Calculations on the 6-cation-layer rutile (P42/mnm) SnO2(110) slab in vacuum (2×1 cell, bare faces, 2 gallium in place of tin and 1 oxygen vacancy per 43 Å² cell, dopants in the first cation layer from the surface) with PBEsol on r2SCAN+rVV10 geometries (remark: the same calculation in r2SCAN+rVV10 missed its lab check) yield an E_seg of Ga from mid-film, negative = favorable of -0.506 eV per Ga.